DFT results

At the r2SCAN level, an extra Mg atom in amorphous SiO2 (charge +1, mean over cells' lowest sites) (remark: this method missed its lab check; a learned potential made the glass) shows a nearest-neighbor distance of Mg of 1.84 angstrom.
According to r2SCAN, magnesium on the gallium sublattice at the Ga-core Lomer dislocation in GaAs (gallium(III) arsenide) (F-43m) (Burgers vector 1/2⟨110⟩, line along ⟨110⟩, glide plane (001), core structure: 5/7 ring, one defect per 16.0 Å of line) (remark: the crystal between the cell's cores is strongly sheared) has a shortest interatomic distance from Mg in the bulk crystal (charge state -1) of 2.54 angstrom and a Löwdin atomic charge on Mg in the bulk (q = -1) of 1.43 e.
At the r2SCAN level, Mg on Al's site at the threading screw (c-type) dislocation in AlN (P63mc) (Burgers vector [0001], line along [0001], lowest core structure found, one defect per 10.0 Å of line) shows a shortest interatomic distance from Mg in the bulk crystal (charge state -1) of 2.02 angstrom and a Löwdin atomic charge on Mg in the bulk (q = -1) of 1.65 e.
At the r2SCAN level, an extra Mg atom in phosphosilicate glass with one P to eight Si (charge +1, mean over cells' lowest sites) (remark: this method missed its lab check; the glass is a bond-switching model; an electronic state is unsure) shows a nearest-neighbor distance of Mg of 1.93 angstrom.